Q: What does PBE give for monoclinic ordered Hf₀.₂₅Ti₀.₇₅O₂ (Cm, #8)?
A: The d_min(Hf–first shell) is 1.952 angstrom and the maximum first-shell Hf–neighbour separation r_max is 2.341 angstrom.